Simulation summary

- Cu2HgSnTe2.5S1.5 (I-42m), random alloy: r2SCAN+rVV10 enthalpy of formation -0.22 eV per atom
- SrIrO4 (Pbcm): r2SCAN enthalpy of formation -1.62 eV per atom
- Sr2MgPt (R3m): r2SCAN+rVV10 enthalpy of formation -0.51 eV per atom
- Ag2HgSiS4 (I-42m): r2SCAN enthalpy of formation -0.41 eV per atom
- Ca0.25Tm0.75Ni2Ge2 (I4/mmm), random alloy: r2SCAN enthalpy of formation -0.66 eV per atom
- SrVxNb1−xO3 (x = 0.5) (Pm-3m), random solid solution: r2SCAN+U enthalpy of formation -3.16 eV per atom
- Ca2La2Pd15 (R-3m): r2SCAN enthalpy of formation -0.55 eV per atom
- BaP2 (P2_1/c): r2SCAN+rVV10 enthalpy of formation -1.02 eV per atom
- Ba3Si2As4 (C2/c): r2SCAN+rVV10 enthalpy of formation -1.00 eV per atom
- PdSnTe4 (P2/m): r2SCAN+rVV10 enthalpy of formation -0.25 eV per atom
- PtxPd1−xS (x = 0.25) (P4_2/m), random solid solution: r2SCAN enthalpy of formation -0.48 eV per atom
- TaCrP (Pnma): r2SCAN enthalpy of formation -0.69 eV per atom
- ScxMg1−xB2 (x = 0.25) (P6/mmm), random solid solution: r2SCAN enthalpy of formation -0.36 eV per atom
- Fe1−xPtx (x = 0.746) (Fm-3m), random solid solution: r2SCAN enthalpy of formation -0.22 eV per atom
- LiNbxTa1−xO3 (x = 0.875) (R3c), random solid solution: r2SCAN enthalpy of formation -2.81 eV per atom
- La2Si3O9 (P6_3/m): r2SCAN enthalpy of formation -3.35 eV per atom
- ScBi2 (I4/mmm): r2SCAN+rVV10 enthalpy of formation -0.44 eV per atom
- In6IrO12 (R-3): r2SCAN enthalpy of formation -1.59 eV per atom
- GeAs2Te4 (R-3m): r2SCAN+rVV10 enthalpy of formation 0.00 eV per atom
- GaxB1−xP (x = 0.923) (F-43m), random solid solution: r2SCAN enthalpy of formation -0.48 eV per atom
- AuSbS2 (P-1): r2SCAN+rVV10 enthalpy of formation -0.14 eV per atom
- ScxY1−xN (x = 0.754) (Fm-3m), random solid solution: r2SCAN enthalpy of formation -2.07 eV per atom
- Co2MnSi0.25Sn0.75 (Fm-3m), random alloy: r2SCAN enthalpy of formation -0.20 eV per atom
- Ti3O5 (C2/m): r2SCAN enthalpy of formation -3.22 eV per atom; vs lab value: formation enthalpy -2458 kJ/mol (monoclinic)